First-principles data

| crystal | symmetry | case | theory | remark | result |
|---|---|---|---|---|---|
| MgCdGe2BiAs3 | P1, No. 1 | - | LDA | doubtful: so small a gap may close between the k-points | calculated energy gap 0.0 eV |
| Ta2O5 | Cmmm | +3.6% biaxial strain in the (100) plane | r²SCAN | - | E_strained − E_unstrained 52.28 meV per atom; average in-plane stress (tensile positive) 15.79 GPa |